Q: What does MS0 give for krypton [Fm-3m, #225] (remark: doubtful)?
A: The hole effective mass (harmonic mean over directions) is 2.906 m0.

Q: What does r²SCAN give for Cd2Mg6S5Te3 [P3m1, #156] (+1% biaxial strain in the (0001) plane, other dimensions held)?
A: The hole effective mass (harmonic mean over directions) is 0.386 m0, the strain energy per atom is 1.704 meV/atom and the mean biaxial stress (tension positive) is 1.089 GPa.

Task: estimate the r²SCAN+rVV10 result for C26H34N4 [P-1, #2] (at 1 GPa).
Answer: hole effective mass (harmonic mean over directions) 1.656 m0

Q: What does r²SCAN+rVV10 give for the francium cesium manganese fluoride FrCsMnF5 [Pmmm, #47] (on the lattice of FrRbMnF5) (remark: doubtful)?
A: The hole effective mass (harmonic mean over directions) is 2.634 m0.

Task: estimate the r²SCAN+D3(BJ) result for C30H36Br2N2S4 [P-1, #2].
Answer: hole effective mass (harmonic mean over directions) 4.167 m0

Q: What does r²SCAN+D4 give for C8H7BrO2 [P-1, #2] (at 6 GPa) (remark: doubtful)?
A: The hole effective mass (harmonic mean over directions) is 1.931 m0.

Q: What does PBEsol give for Mg2Zn4S5Te [P3]?
A: The hole effective mass (harmonic mean over directions) is 0.430 m0.

Q: What does TASK give for CuAl2PSe2 [I-4m2, #119]?
A: The hole effective mass (harmonic mean over directions) is 0.788 m0.

Task: estimate the PBEsol result for the titanium tin oxide Ti3SnO8 [P2, #3] (+1.5% uniaxial strain along [100]).
Answer: hole effective mass (harmonic mean over directions) 2.171 m0, strain energy per atom 1.264 meV/atom and uniaxial normal stress (compression negative) 2.733 GPa

Q: What does WC give for the calcium cadmium oxide Ca2CdO3 [P-3m1, #164] (on the lattice of Ca2MgO3)?
A: The hole effective mass (harmonic mean over directions) is 0.762 m0.

Task: estimate the PBEsol result for Cd5S3Te2 [Imm2, #44] (+0.75% biaxial strain in the (010) plane) (remark: doubtful: the gap is so narrow that the bands may be inverted).
Answer: hole effective mass (harmonic mean over directions) 0.414 m0

Task: estimate the HLE16 result for the calcium aluminum selenide Ca2Al2Se5 [P-3m1, #164].
Answer: hole effective mass (harmonic mean over directions) 0.865 m0